First-principles data

ruthenium aluminide in Pm-3m, no. 221, Mg impurity, rich limits from the elemental reference phases or the onset of spontaneous vacancy formation, neglecting secondary compound phases by PBEsol on r²SCAN geometries (remark: the same calculation in r2SCAN missed its lab check; this route is in doubt) → equilibrium activation energy of diffusion by Ru vacancies, from its most stable site (Ru-rich) 4.17 eV, equilibrium activation energy of diffusion by Al vacancies, from its most stable site (Ru-rich) 5.70 eV, equilibrium activation energy of diffusion by Ru vacancies, from its most stable site (Al-rich) 2.69 eV, equilibrium activation energy of diffusion by Al vacancies, from its most stable site (Al-rich) 9.24 eV